Computed values

rVV10 predicts that Mo2V2S3Te5 (space group P3m1) has a cell parameter a of 3.463 Å and a length of lattice vector c of 26.68 Å.
r2SCAN predicts that a neutral lanthanum vacancy defect (VLa) in BaLaTe2 (space group P63/mmc) (32-atom cell, from the pure elements) has a formation energy of 1.96 eV.
r2SCAN+D4 predicts that nitrogen incorporated on the oxygen sublattice (NO) in RbAgO2 (space group Pmmm) (1 in 16) has a substitution energy of 3.61 eV.
r2SCAN gives antimony incorporated on the sulfur sublattice (SbS) (site 2 of 7) in Ta3WS7Se (space group Cm) (1 in 21) (remark: doubtful: it includes the strain energy of another functional's geometry) a substitution energy of 2.70 eV.